{"compound": "AlH2Cl* → AlHCl* + H* on Al/Ir-terminated IrAl(110)", "method": "harmonic transition-state theory on RPBE//rev-vdW-DF2", "remark": "a bond is so stretched that an adsorbate may be little more than its pieces", "log10 k_fwd (s⁻¹) at 200 °C": 13.0, "log10 k_fwd (s⁻¹) at 300 °C": 13.1, "log10 k_fwd (s⁻¹) at 400 °C": 13.1, "base-10 logarithm of the per-site reverse rate constant in s⁻¹ at 300 °C and unit coverages": 10.2}
{"compound": "reaction AlH(N(CH3)2)* → Al(N(CH3)2)* + H* on Al-terminated Al3Ti(110)", "method": "harmonic transition-state theory on r²SCAN+rVV10//rev-vdW-DF2", "remark": "the same calculation in rev-vdW-DF2 missed its lab check on barriers", "log10 k_fwd (s⁻¹) at 200 °C": 4.5, "log10 k_fwd (s⁻¹) at 300 °C": 6.0, "log10 k_fwd (s⁻¹) at 400 °C": 7.0, "base-10 logarithm of the per-site reverse rate constant in s⁻¹ at 300 °C and unit coverages": 10.8}
{"compound": "surface reaction NH3(ads) + Cl(ads) → NH2(ads) + HCl(ads) on Mo(110) bearing 5.3 preadsorbed Cl per nm²", "system": "surface cell area 1.12 nm²", "method": "harmonic transition-state theory on rev-vdW-DF2", "remark": "this method missed its lab check on clean surfaces' barriers; the layer rearranges into a higher form than its reference, and a lower one may exist; a lower minimum lies just before the saddle", "log10 of the forward rate constant in s⁻¹ at 200 °C, per site at unit coverages": -2.5, "log10 of the forward rate constant in s⁻¹ at 300 °C, per site at unit coverages": 0.1, "log10 of the forward rate constant in s⁻¹ at 400 °C, per site at unit coverages": 2.0}
{"compound": "reaction of adsorbed cyclo[CCHCHCHCHCH] with adsorbed O to adsorbed cyclo[CCCHCHCHCH] and OH on Ir(111)", "method": "harmonic transition-state theory on RPBE//rev-vdW-DF2", "log10 of the forward rate constant in s⁻¹ at 200 °C, per site at unit coverages": -2.4, "log10 of the forward rate constant in s⁻¹ at 300 °C, per site at unit coverages": 0.4, "log10 of the forward rate constant in s⁻¹ at 400 °C, per site at unit coverages": 2.4, "base-10 logarithm of the per-site reverse rate constant in s⁻¹ at 300 °C and unit coverages": -1.6}
{"compound": "H-transfer step from adsorbed CH3CH2CH2C to the Pt(111) surface, CH3CH2CH2C* → CH3CH2CHC* + H*", "method": "harmonic transition-state theory on optB88-vdW//rev-vdW-DF2", "remark": "the same calculation in rev-vdW-DF2 missed its lab check on barriers", "log10 k_fwd (s⁻¹) at 200 °C": 3.4, "log10 k_fwd (s⁻¹) at 300 °C": 5.1, "log10 k_fwd (s⁻¹) at 400 °C": 6.3, "base-10 logarithm of the per-site reverse rate constant in s⁻¹ at 300 °C and unit coverages": 6.2}
{"compound": "CHNH2* → CHNH* + H* on Ni/Si-terminated NiSi(111)", "method": "harmonic transition-state theory on RPBE//rev-vdW-DF2", "log10 k_fwd (s⁻¹) at 200 °C": 4.0, "log10 k_fwd (s⁻¹) at 300 °C": 5.6, "log10 k_fwd (s⁻¹) at 400 °C": 6.8, "base-10 logarithm of the per-site reverse rate constant in s⁻¹ at 300 °C and unit coverages": 2.7}
{"compound": "CH_ads + O_ads → OH_ads + C_ads on the (10-15) surface of ruthenium", "method": "harmonic transition-state theory on RPBE//rev-vdW-DF2", "log10 of the forward rate constant in s⁻¹ at 200 °C, per site at unit coverages": 0.5, "log10 of the forward rate constant in s⁻¹ at 300 °C, per site at unit coverages": 2.7, "log10 of the forward rate constant in s⁻¹ at 400 °C, per site at unit coverages": 4.2, "base-10 logarithm of the per-site reverse rate constant in s⁻¹ at 300 °C and unit coverages": 5.4}
{"compound": "reaction RhCp(CO)2* → RhCp(CO)* + CO* on Rh(111) precovered with 5.7 NH per nm²", "system": "surface cell area 1.57 nm²", "method": "harmonic transition-state theory on optB88-vdW//rev-vdW-DF2", "remark": "the same calculation in rev-vdW-DF2 missed its lab check on clean surfaces' barriers; may be too fast, as any rise to the separated fragments isn't counted", "log10 k_fwd (s⁻¹) at 200 °C": 9.8, "log10 k_fwd (s⁻¹) at 300 °C": 10.4, "log10 k_fwd (s⁻¹) at 400 °C": 10.8, "log10 of the reactive sticking probability at 300 °C, assuming no blocking by the layer": 0.0}
{"compound": "decomposition of surface-bound H2O2 to 2 surface-bound OH fragments on the Cu(111) facet", "method": "harmonic transition-state theory on r²SCAN+rVV10//rev-vdW-DF2", "remark": "the same calculation in rev-vdW-DF2 missed its lab check on barriers", "log10 k_fwd (s⁻¹) at 200 °C": 12.1, "log10 k_fwd (s⁻¹) at 300 °C": 12.2, "log10 k_fwd (s⁻¹) at 400 °C": 12.3, "base-10 logarithm of the per-site reverse rate constant in s⁻¹ at 300 °C and unit coverages": -19.8, "log10 of the fraction of gas-phase collisions with the surface that lead to reaction at 300 °C": 0.0}
{"compound": "reaction ScCp3* → Sc(cyclo[CCHCHCHCH])Cp2* + H* on Al/Sc-terminated Al3Sc(111)", "method": "harmonic transition-state theory on optB88-vdW//rev-vdW-DF2", "remark": "the same calculation in rev-vdW-DF2 missed its lab check on barriers; a lower path, on which other bonds change too, may exist", "log10 k_fwd (s⁻¹) at 200 °C": 4.1, "log10 k_fwd (s⁻¹) at 300 °C": 5.7, "log10 k_fwd (s⁻¹) at 400 °C": 6.8, "log10 of the fraction of gas-phase collisions with the surface that lead to reaction at 300 °C": -0.1}
{"compound": "the reaction CH3CO* → CH2CO* + H* on Si-terminated CoSi2(111)", "method": "harmonic transition-state theory on RPBE//rev-vdW-DF2", "log10 k_fwd (s⁻¹) at 200 °C": -0.6, "log10 k_fwd (s⁻¹) at 300 °C": 1.7, "log10 k_fwd (s⁻¹) at 400 °C": 3.4, "base-10 logarithm of the per-site reverse rate constant in s⁻¹ at 300 °C and unit coverages": 3.6}
{"compound": "the reaction Al(C2H5)2* + NiCl2* → Al(C2H5)2Cl* + NiCl* on Al/Ni-terminated NiAl(110)", "method": "harmonic transition-state theory on rev-vdW-DF2", "remark": "this method missed its lab check on barriers; the saddle is only one stage's, and another may be higher; DFT didn't follow the whole path", "log10 of the forward rate constant in s⁻¹ at 200 °C, per site at unit coverages": 9.1, "log10 of the forward rate constant in s⁻¹ at 300 °C, per site at unit coverages": 9.5, "log10 of the forward rate constant in s⁻¹ at 400 °C, per site at unit coverages": 9.9, "base-10 logarithm of the per-site reverse rate constant in s⁻¹ at 300 °C and unit coverages": 9.9}
{"compound": "the reaction Ti(cyclo[CCHCHCHCH])(N(CH3)2)3* → Ti(N(CH3)2)3* + cyclo[CCHCHCHCH]* on Si-terminated C49-TiSi2(021) (axes a < c < b)", "method": "harmonic transition-state theory on r²SCAN+rVV10//rev-vdW-DF2", "remark": "the same calculation in rev-vdW-DF2 missed its lab check on barriers", "log10 k_fwd (s⁻¹) at 200 °C": 4.9, "log10 k_fwd (s⁻¹) at 300 °C": 6.4, "log10 k_fwd (s⁻¹) at 400 °C": 7.5, "base-10 logarithm of the per-site reverse rate constant in s⁻¹ at 300 °C and unit coverages": 1.3}
{"compound": "Al(CH3CH(CH2)CH3)2Cl → Al(CH3CH(CH2)CH3)2 + Cl (all species adsorbed, Al3Ta(110), Al termination)", "method": "harmonic transition-state theory on optB88-vdW//rev-vdW-DF2", "remark": "the same calculation in rev-vdW-DF2 missed its lab check on barriers; a pose with a barely broken bond is lower", "log10 k_fwd (s⁻¹) at 200 °C": 8.7, "log10 k_fwd (s⁻¹) at 300 °C": 9.4, "log10 k_fwd (s⁻¹) at 400 °C": 9.9}
{"compound": "dissociative splitting of H2(ads) to 2 H(ads) over Si-terminated TaSi2 (10-12)", "method": "harmonic transition-state theory on r²SCAN+rVV10//rev-vdW-DF2", "remark": "the same calculation in rev-vdW-DF2 missed its lab check on barriers; DFT didn't follow the whole path", "log10 k_fwd (s⁻¹) at 200 °C": 4.1, "log10 k_fwd (s⁻¹) at 300 °C": 5.1, "log10 k_fwd (s⁻¹) at 400 °C": 5.8, "base-10 logarithm of the per-site reverse rate constant in s⁻¹ at 300 °C and unit coverages": 1.2, "log10 of the fraction of gas-phase collisions with the surface that lead to reaction at 300 °C": -6.2}
{"compound": "*C2H5 → *CH3 + *CH2 on the Si-terminated (112) facet of tetragonal-phase WSi2", "method": "harmonic transition-state theory on RPBE//rev-vdW-DF2", "log10 k_fwd (s⁻¹) at 200 °C": -15.4, "log10 k_fwd (s⁻¹) at 300 °C": -10.5, "log10 k_fwd (s⁻¹) at 400 °C": -7.0}
{"compound": "reaction SiF3I(a) → SiF2I(a) + F(a) on PtSi(011), Si termination, b < a < c axis convention", "method": "harmonic transition-state theory on rev-vdW-DF2", "remark": "this method missed its lab check on barriers; further bonds break past the saddle", "log10 k_fwd (s⁻¹) at 200 °C": 5.0, "log10 k_fwd (s⁻¹) at 300 °C": 6.4, "log10 k_fwd (s⁻¹) at 400 °C": 7.3, "base-10 logarithm of the per-site reverse rate constant in s⁻¹ at 300 °C and unit coverages": -3.8, "log10 of the fraction of gas-phase collisions with the surface that lead to reaction at 300 °C": -7.3}
{"compound": "reaction Ti(NH3)CpCl2* → TiCpCl2* + NH3* on N/Ti-terminated TiN(100)", "method": "harmonic transition-state theory on r²SCAN+rVV10//rev-vdW-DF2", "remark": "the same calculation in rev-vdW-DF2 missed its lab check on barriers", "log10 k_fwd (s⁻¹) at 200 °C": 12.5, "log10 k_fwd (s⁻¹) at 300 °C": 12.6, "log10 k_fwd (s⁻¹) at 400 °C": 12.7, "base-10 logarithm of the per-site reverse rate constant in s⁻¹ at 300 °C and unit coverages": 3.9}